Simulation summary

r²SCAN gives a P interstitial defect (P_i) in cubic Rh [Fm-3m] (at 1 bar P2, assuming no compound formation) (remark: not checked against measurements) a log₁₀ ceq (dissolved P atoms per host atom, T = 100 °C) of -2.5, a log₁₀ ceq (dissolved P atoms per host atom, T = 400 °C) of -3.7 and a log₁₀ ceq (dissolved P atoms per host atom, T = 800 °C) of -4.2.